| Crystal | Case | Method | Remark | Result |
|---|---|---|---|---|
| melt-quenched amorphous Al-Zn-Si-O (cation ratio Al:Zn:Si = 39:37:24) | - | r2SCAN with HSE06's shift | a learned potential made the glass | n at 633 nm 1.694 |
| melt-quenched amorphous La₂O₃ | native oxygen interstitial, average over sites | HSE | this method failed its lab check; a learned potential made the glass | Hubbard correlation energy U_eff of the center with charge 0 1.12 eV; Hubbard correlation energy U_eff of the center with charge -1 -0.90 eV |
| melt-quenched amorphous B:H (41 at.% H, mass density 1.688 g cm⁻³) | - | r2SCAN+rVV10 | a learned potential made the glass | elastic modulus 122.620 GPa; average coordination number 6.175; mean nearest-neighbour bond distance 1.770 Å; formation energy 0.043 eV atom⁻¹; pressure (p) 8.098 GPa |
| amorphous Si80Al20 oxynitride with 71% N | - | r2SCAN+rVV10 | a learned potential made the glass | mean Born effective charge of aluminum 2.81 e; mean Born effective charge of nitrogen -2.36 e; mean Born effective charge of oxygen -2.01 e; mean Born effective charge of silicon 3.25 e |
| amorphous Si3N4 | holes trapped by the film itself, mean over sites | HSE | this method failed its lab check in oxides; a learned potential made the glass | transition level ε(2+/1+) measured from the VBM 0.23 eV; transition level ε(2+/1+) measured down from the CBM 4.04 eV; transition level ε(1+/0) measured from the VBM 0.37 eV; donor ionization energy (1+/0) 3.84 eV; transition level ε(2+/0) measured from the VBM 0.31 eV; transition level ε(2+/0) measured down from the CBM 3.96 eV |
| amorphous Sb58Se42 | - | r2SCAN with HSE06's shift | a learned potential made the glass; this method failed a lab check: Tauc gap, between like materials | calculated optical band gap E_g from the Tauc plot 0.514 eV |
| melt-quenched amorphous silicon-antimony-tellurium-selenium (20 at.% Si, 28 at.% Sb, 30 at.% Te and 22 at.% Se) | - | r2SCAN+rVV10 | a learned potential made the glass; this method failed its lab check; its conductivities tend to be low | thermal conductivity at 100 K from Allen-Feldman theory 0.114 W/m·K; thermal conductivity at 150 K from Allen-Feldman theory 0.118 W/m·K; thermal conductivity at 200 K from Allen-Feldman theory 0.120 W/m·K; thermal conductivity at 250 K from Allen-Feldman theory 0.122 W/m·K; thermal conductivity at 400 K from Allen-Feldman theory 0.123 W/m·K; thermal conductivity at 500 K from Allen-Feldman theory 0.123 W/m·K |
| melt-quenched amorphous Si₃₀Mg₇.₅O₅₂.₅N₁₀ | - | r2SCAN+rVV10 | a learned potential made the glass; this method failed its lab check; its conductivities tend to be low | thermal conductivity at 100 K from Allen-Feldman theory 0.469 W/m·K; thermal conductivity at 150 K from Allen-Feldman theory 0.682 W/m·K; thermal conductivity at 200 K from Allen-Feldman theory 0.832 W/m·K; thermal conductivity at 250 K from Allen-Feldman theory 0.941 W/m·K; thermal conductivity at 400 K from Allen-Feldman theory 1.13 W/m·K; thermal conductivity at 500 K from Allen-Feldman theory 1.20 W/m·K |